Simulation summary

Compound	Symmetry	Case	Method	Surface energy [J/m2]
(010) In₃GaAs₂Sb₂ surface	Cm, monoclinic	d_slab = 4.4 Å	PET-MAD-S 1.6 (machine-learned potential)	0.4